DFT results

According to CHGNet 0.3.0 (machine-learned potential), Ni3Au2Zn3 (P-4m2) (-0.75% uniaxial strain along [001]) has an E_strained − E_unstrained of 0.103 meV atom⁻¹ and an applied uniaxial stress (σ > 0 for tension) of -0.312 GPa.

According to HISS, YScTi2V2Ir4 (C222) (-1.5% biaxial strain in the (001) plane) has a calculated energy gap of 0.00 eV.

At the r2SCAN+rVV10 level, Si2H2Cl4 (P21/c) (remark: doubtful) shows a harmonic average of the effective mass of holes over crystal directions of 6.054 m_e.

At the r2SCAN level, Mo2RuCo5 (Amm2) (remark: doubtful: a missing or small moment may come from starting with too little spin, or none) shows a ΔE_f of 0.12 eV/atom.

According to r2SCAN, Sn3Zn4SeTe6 (C2/m) has a calculated energy gap of 0.00 eV.

At the DSH level, UBi2O6 (P-3m1) (+1.5% biaxial strain in the (0001) plane, other dimensions held) shows a calculated min. direct gap of 3.873 eV.

At the PBEsol level, HgPb3S2SeTe (I4mm) shows a mean atomic volume of 27.7 Å3/atom.

At the HSE06 level, cubic KNbO3 (-1% uniaxial strain along [001]) shows a calculated energy gap of 2.84 eV.

According to TM, NbWCu2Rh2 (Imm2) has an electronic density of states near the Fermi level (within about 0.2 eV) of 1.011 states/eV per atom.

According to rSCAN, Ca2PH (P4/nmm) has a calculated energy gap of 1.28 eV.

At the LDA level, Hf2ZrTiN4 (C2/m) shows an electronic density of states near the Fermi level (within about 0.2 eV) of 0.366 states/eV per atom.

At the PBEsol level, corundum-type Mg4Ta2O9 (at 6 GPa) shows a calculated energy gap of 4.24 eV.

At the PBEsol level, Pd3Al2Sn3 (R-3m) shows a mass per unit volume of 8.329 g/cm^3, a mean nearest-neighbour (NN) spacing of 2.779 Å, an a of 6.335 Å, a unit cell dimension c of 12.55 Å and an average of the 6 shortest interatomic distances from the Al site of 2.779 Å.

At the MACE-MPA-0 (machine-learned potential) level, TaCo4Au (F-43m) (remark: without LO-TO splitting) shows a highest Γ-point phonon frequency of 288 1/cm.

At the r2SCAN level, V2Mn3CoPb2 (R3m) shows an elastic stiffness coefficient c44 of 78.35 GPa, a Poisson's ratio (Voigt–Reuss–Hill average) of 0.318, a speed of sound (longitudinal, polycrystalline) of 5.264 km s⁻¹, a polycrystalline shear wave velocity of 2.720 km s⁻¹ and an elastic-constant Debye temperature T_D of 377.9 K.

According to SevenNet-l3i5 (machine-learned potential), Cu3AuS2 (R32) (+1.5% uniaxial strain along [0001]) has a mean atomic volume of 19.9 Å3/atom.